Simulation summary

* tetragonal NbGdO4 (I41/amd): DFT (PBEsol) E_f -3.10 eV/atom
* Mg3CdAs8 (C222): optB88-vdW (remark: doubtful: it includes the strain energy of another functional's geometry) E_f -0.28 eV/atom